Within PBEsol on HSE06 geometries, the mean line of the regular Hf atoms inside the amorphous HfO2 in a stack of HfO2/SiO2 on Si(001) (remark: one small model of the interface; the frozen core made Hf's shifts 21% too large in test molecules) is found to have a standard deviation over atoms of the initial-state Hf 4f shift of 0.19 eV.